Calculated properties

IrO2 [P42/mnm, No. 136], I at a vacancy trap on the Ir sublattice by r2SCAN+rVV10 on rescaled r2SCAN geometries (remark: not checked against measurements; the small cell strains the interstitial, raising its energy) -> log10 of the vacancy-to-host-atom ratio at which half of the iodine is trapped at 100 °C -117.3, log10 of the vacancy-to-host-atom ratio at which half of the iodine is trapped at 400 °C -65.0, log10 of the vacancy-to-host-atom ratio at which half of the iodine is trapped at 800 °C -40.8